Calculated properties

MoNbTaP3 (No. 156) was studied in PBEsol (remark: without LO-TO splitting), where its highest-frequency Γ mode without LO–TO splitting equals 420 1/cm.
Within PET-OMAD-S (machine-learned potential), In2BP2As (No. 119) (remark: without LO-TO splitting) is found to have a highest-frequency Γ mode without LO–TO splitting of 585 1/cm.
Within LDA, HfSiC2 (R3m) (remark: without LO-TO splitting) is found to have a highest-frequency Γ mode without LO–TO splitting of 790 1/cm.
Al2GaP2As (No. 119) was studied in PBEsol (remark: without LO-TO splitting), where its highest-frequency Γ mode without LO–TO splitting equals 437 1/cm.
IrRhAl2 (P4/mmm) was studied in MACE-MPA-0 (machine-learned potential) (remark: without LO-TO splitting), where its highest-frequency Γ mode without LO–TO splitting equals 314 1/cm.
D022 Al3Nb (No. 139) was studied in PET-OMAD-S (machine-learned potential) (remark: without LO-TO splitting), where its highest-frequency Γ mode without LO–TO splitting equals 337 1/cm.
zircon-type CrCaO4 was studied in PET-OMAD-S (machine-learned potential) (remark: without LO-TO splitting), where its highest-frequency Γ mode without LO–TO splitting equals 924 1/cm.
Within PBEsol, B2NP (No. 115) (remark: without LO-TO splitting) is found to have a highest-frequency Γ mode without LO–TO splitting of 910 1/cm.
Within PET-MAD-S 1.6 (machine-learned potential), Heusler Pd2LiGe (No. 225) (-3% axial strain along [001] at fixed cross-section) (remark: without LO-TO splitting) is found to have a highest-frequency Γ mode without LO–TO splitting of 418 1/cm.
Be (P63/mmc) (at 2.5 GPa) was studied in PBEsol (remark: without LO-TO splitting), where its highest-frequency Γ mode without LO–TO splitting equals 713 1/cm.
Within LDA, AlB2-type ZrB2 (No. 191) (P = 10 GPa) (remark: without LO-TO splitting) is found to have a highest-frequency Γ mode without LO–TO splitting of 839 1/cm.
AlB2N2P (No. 119) was studied in SevenNet-0 (machine-learned potential) (remark: doubtful: it relaxed to a cell whose proportions differ from the given one's by over 8%; without LO-TO splitting), where its highest-frequency Γ mode without LO–TO splitting equals 803 1/cm.
Within PBEsol, GaBPSb (No. 156) (P = 6 GPa) (remark: without LO-TO splitting) is found to have a highest-frequency Γ mode without LO–TO splitting of 711 1/cm.
Within PBEsol, HfZrN2 (R3m) (remark: without LO-TO splitting) is found to have a highest-frequency Γ mode without LO–TO splitting of 532 1/cm.
TaScS2 (P-6m2) was studied in PBEsol (remark: without LO-TO splitting), where its highest-frequency Γ mode without LO–TO splitting equals 424 1/cm.
TiVTa2C2 (No. 156) was studied in MACE-MPA-0 (machine-learned potential) (remark: without LO-TO splitting), where its highest-frequency Γ mode without LO–TO splitting equals 546 1/cm.
Within PBEsol, NbMo (P21/m) (remark: without LO-TO splitting) is found to have a highest-frequency Γ mode without LO–TO splitting of 252 1/cm.
Within PBEsol, TiSiC2 (No. 156) (remark: without LO-TO splitting) is found to have a highest-frequency Γ mode without LO–TO splitting of 722 1/cm.
Within PBE, W2TaTi (No. 123) (remark: without LO-TO splitting) is found to have a highest-frequency Γ mode without LO–TO splitting of 258 1/cm.
Within PET-OMat-S (machine-learned potential), TiSi2C3 (No. 119) (remark: without LO-TO splitting) is found to have a highest-frequency Γ mode without LO–TO splitting of 792 1/cm.
Within r2SCAN, B2 AlCo (No. 221) (under uniaxial strain of +0.75% in the [110] direction) (remark: without LO-TO splitting) is found to have a highest-frequency Γ mode without LO–TO splitting of 351 1/cm.
VTa3C2 (No. 156) was studied in PBEsol (remark: without LO-TO splitting), where its highest-frequency Γ mode without LO–TO splitting equals 679 1/cm.
rock-salt ScS (No. 225) was studied in PBEsol (remark: without LO-TO splitting), where its highest-frequency Γ mode without LO–TO splitting equals 326 1/cm.
Within PET-OMat-S (machine-learned potential), InBNAs (No. 160) (remark: without LO-TO splitting) is found to have a highest-frequency Γ mode without LO–TO splitting of 812 1/cm.